Computed values

r²SCAN+rVV10 predicts that a C atom (bonded to O and 2 C) of intact adsorbed hexafluoroacetylacetone (enol) on bare GaAs(110) (coverage 0.74 per nm²) has a bond length C-O of 1.31 Å, a shortest bond length C-C of 1.35 Å, a longest bond length C-C of 1.53 Å and a height above the adsorbate-free surface's top heavy atom of 2.3 Å.
DFT (r2SCAN) predicts that Hf (P6_3/mmc, hexagonal) (sheared along [1-100] on (0001), cell otherwise free to relax) has a strain energy (at 15.4% shear strain) of 86.9 meV/atom, a strain energy (at 17.5% shear strain) of 105.9 meV/atom and a strain energy (at 21% shear strain) of 116.6 meV/atom.
finite-field PBEsol gives those unreacted O-H bonds that were held in place (4 per cell) around the step O-H* + SiMe3(NEt2) → O-SiMe2(NEt2)* + CH4 on α-cristobalite SiO2(101) with a single-silanol density of 4.9 nm⁻² (1.6 nm² surface cell) (remark: not checked against measurements; the product may have lower forms; each bond is taken as a local mode) a summed infrared intensity of their stretches (after the step, field normal to the surface) of 19 km/mol.
r²SCAN on r²SCAN+rVV10 geometries predicts that a surface Ni atom (bonded to 6 Al and 4 Ni, and to C of the adsorbate; level with the adsorbate-free surface's top heavy atom) beside adsorbed MgCp2 (with a ligand detached from its metal) on clean NiAl(110) surface (coverage = 1.08/nm2) (remark: partly dissociated, with a bond stretched by over 18%) has a Bader charge of Ni (ground state) of -1.27 e and a Bader charge of Ni (with the core hole, counting its charge) of -0.52 e.
DFT (r2SCAN) gives a Ga atom (bonded to 5 O; 3.25 Å from the defect) at interstitial H (charge -1; as H on metal; nearest metals In at 1.9 Å, In at 1.9 Å, In at 2.4 Å, In at 3.1 Å and In at 3.2 Å) in amorphous In-Ga oxide (In:Ga = 3:1) (remark: such values missed their lab check; a learned potential made the glass; usually not the lowest form at this charge) a quadrupole coupling C_Q of ⁷¹Ga of -13.8 MHz and a field-gradient asymmetry η of 0.83.
RPBE//rev-vdW-DF2 gives the reaction Al(CH3)(Cp)* → Al(Cp)* + CH3* on Al-terminated Ni2Al3(10-11) (remark: this method puts whole depositions too far uphill) a reaction energy (each species adsorbed separately) of -0.99 eV.
hybrid DFT (HSE06) predicts that the Cr(La) defect in hexagonal La2O3 (charge 0, spin 3/2, about Cs symmetry, nucleus: O with 1 Cr at 1.93 Å and 3 La at 2.46 to 2.56 Å, 1.93 Å from the atom with the most spin, mean of 2 alike) has an isotropic ¹⁷O hyperfine coupling a of -1.34 MHz, an axial ¹⁷O hyperfine coupling b (A∥ = a + 2b) of 3.36 MHz, a quadrupole coupling eQVzz/h of ¹⁷O of -2.53 MHz, a field-gradient asymmetry η of 0.31, a net spin on the atom (in its Voronoi cell) of 0.048 electrons and a net p spin on the atom (in its PAW sphere) of 0.020 electrons.
DFT (r2SCAN) predicts that the P(Se) defect in sphalerite ZnSe (M_tot = 0 μ_B at q = +1, M_tot = 1 μ_B at q = 0) (remark: one charge would lose its carrier to a band; from an extrapolated curve; such values missed their lab check) has a relaxation energy (charge +1, from the geometry of charge 0) of 0.59 eV.
r²SCAN+rVV10 gives the reaction O-H* + SiI4 → O-SiI3* + HI (first ligand exchange) on monoclinic HfO2(-111) bearing 2.3 terminal OH and 2.3 bridging OH per nm² (hydroxylated) (cell area 1.31 nm²) (remark: the reference surface relaxed to a lower form; the saddle may be that of another motion; the surface rearranged as it relaxed) a zero-point correction to the activation barrier (from an intermediate) of -0.14 eV and a zero-point correction to the transition-state energy (relative to the separated reactants) of 0.01 eV.
hybrid DFT (HSE06) gives the Zn(Al)–Zn(Al) center in 2H-AlN (charge -1, spin 1/2, about Cs symmetry, nucleus: Zn with 4 N at 1.99 to 2.04 Å, part of the defect, 2.03 Å from the atom with the most spin) (remark: the isotropic part lacks core polarization) a principal ⁶⁷Zn hyperfine value (smallest in size) of -20.5 MHz, a principal ⁶⁷Zn hyperfine value (middle in size) of -30.5 MHz and a principal ⁶⁷Zn hyperfine value (largest in size) of -39.5 MHz.
r²SCAN ΔSCF on r²SCAN+rVV10 geometries gives a Si atom (in C3H9Si; bonded to 3 C, and to 3 Ru of the surface) of the adsorbed product of the step SiMe3(NMe2) → SiMe3* + NMe2* on bare Ru(0001) surface (coverage = 0.99/nm2) (remark: its lab check passed, but had no case like this; the product may have lower forms) a core-level Si 2p3/2 binding energy (from the Fermi level, calibrated to one measured line) of 99.74 eV.
TASK gives Pt on Si's site with added H near the HfO2/SiO2/Si0.75Ge0.25(001) interface, with Si0.75Ge0.25 strained to Si (3.1 Å into the Si0.75Ge0.25 from interface 1, its upper (001) face against SiO2) (remark: one site in one model; not checked against measurements) a transition level above valence band of Si0.75Ge0.25 (0/-1) of 0.14 eV.
r²SCAN+rVV10 gives wurtzite Al0.75Sc0.25N with Ca on 8.33% of the cation sites and Ti on 8.33% of the cation sites (stress-free, one quasi-random Al28Sc12Ti4Ca4N48 cell, uniform polarization reversal through the layered hexagonal structure) (remark: this method missed its lab check; real films switch at far lower fields) an intrinsic coercive field from the path's steepest slope (forward) of 12.6 MV/cm and an intrinsic coercive field from the path's steepest slope (backward) of 10.5 MV/cm.
optB88-vdW//rev-vdW-DF2 gives the reaction CH3CH2CHC* → CH3CHCHC* + H* on Co/Si-terminated CoSi2(110) (remark: the same calculation in rev-vdW-DF2 missed its lab check) an activation barrier from the adsorbed reactant of 1.13 eV.
HSE06 (relaxed in HSE06) gives V_O in a-In-Ga-O (In:Ga = 1:1) (averaged over sites) (remark: a learned potential made the glass; not checked against measurements; the RPA puts such levels lower in energy; some of its traps are shallow in r2SCAN, and may ionise in a larger cell) a transition level below conduction band (+2/0) of -0.27 eV.
r²SCAN on r²SCAN+rVV10 geometries gives a Pca2_1 ZrO2 (101) slab in vacuum (8 cation layers) (1 N on O sites at the positive face and as many added H⁺ at the negative face per 37 Å² cell, polar c axis) (remark: not checked against measurements; the bare film is only metastable) an energy change from the bare film (per pair of charges put on the faces, taking up NH3 and giving off H2O, negative if favorable) of 0.091 eV.